{"formula": "Sc-Ni-Ir-Zn compound Sc4NiIr2Zn", "sg": "No. 166", "xc": "DFT-r2SCAN", "volume-normalized absorption cross section of a small nanosphere in water (400–700 nm) [μm²/μm³]": 19, "volume-normalized absorption cross section of a small nanosphere in water (700–1350 nm) [μm²/μm³]": 7.3}
{"formula": "RbKRuCl6 (rubidium potassium ruthenium chloride)", "sg": "No. 149", "xc": "r2SCAN+rVV10", "E(VB) − E(VB−1) in the spin channel of the valence-band maximum [eV]": 0.55}
{"formula": "Rh-Au-In compound Rh4AuIn5", "sg": "No. 123", "xc": "DFT-r2SCAN", "ΔH_f [eV per atom]": -0.4}
{"formula": "Ni5Zn", "sg": "Pmmn", "xc": "DFT-r2SCAN", "ħω_p [eV]": 4.92, "Fermi-surface rms average of v_F [×10⁵ m/s]": 3.33, "figure of merit ρ_0λ [×10⁻¹⁶ Ω m²]": 9.46, "lowest Drude plasma frequency [eV]": 4.45, "max. plasma freq. [eV]": 5.16, "electrical resistivity times electron mean free path (ρ·λ) for transport along the best axis [×10⁻¹⁶ Ω m²]": 8.83}
{"formula": "W-Cr compound W8Cr", "sg": "No. 139", "xc": "DFT-r2SCAN", "orbital-resolved DOS at E_F for W 5d (eV⁻¹ per W atom)": 0.31, "orbital-resolved DOS at E_F for Cr 3d (eV⁻¹ per Cr atom)": 0.60}
{"formula": "Y-Fe-Co compound YFe3Co2", "sg": "No. 191", "xc": "DFT-r2SCAN", "shear modulus [GPa]": 64.3, "E [GPa]": 167, "Poisson's ratio": 0.30, "mass density [g/cm3]": 7.14, "bulk modulus (K) [GPa]": 136, "Ranganathan–Ostoja-Starzewski anisotropy index": 0.20}
{"formula": "Mn2VSi", "sg": "Fm-3m", "xc": "DFT-r2SCAN", "CIELAB lightness": 80, "CIELAB a* (+ red, − green)": 3, "b* value": -5, "chroma (C*_ab)": 6}
{"formula": "NbSi", "sg": "Pnma", "xc": "DFT-r2SCAN", "CIELAB lightness": 76, "CIELAB a* (+ red, − green)": 4, "b* value": 6, "chroma (C*_ab)": 7}
{"formula": "MgNiCo2O6 (magnesium nickel cobalt oxide)", "sg": "No. 2", "xc": "r2SCAN+U", "second-order elastic constant C24 [GPa]": 24.6, "second-order elastic constant C25 [GPa]": -1.0, "second-order elastic constant C26 [GPa]": -0.2, "second-order elastic constant C34 [GPa]": 44.7, "second-order elastic constant C35 [GPa]": -5.9, "second-order elastic constant C36 [GPa]": -2.6}
{"formula": "Li3CrH2O2", "sg": "Cmmm", "xc": "r2SCAN shifted to the HSE06 gap", "long-wavelength index of refraction": 1.92, "high-frequency relative permittivity": 3.68, "n(589 nm)": 1.96, "zero-frequency electronic birefringence Δn(0)": 0.082, "birefringence value (Δn) at λ = 589 nm": 0.093, "Abbe's number": 30}
{"formula": "Fe4Rh2GaSi", "sg": "P-4m2", "xc": "DFT-r2SCAN", "Rh magnetic moment [μ_B]": 0.38, "Ga magnetic moment [μ_B]": -0.07, "Si magnetic moment [μ_B]": -0.07}
{"formula": "NiP2O7", "sg": "No. 2", "xc": "r2SCAN+U", "shear modulus [GPa]": 25.0, "E [GPa]": 63.8, "Poisson's ratio": 0.27, "mass density [g/cm3]": 3.00, "bulk modulus (K) [GPa]": 43.1, "Ranganathan–Ostoja-Starzewski anisotropy index": 2.8}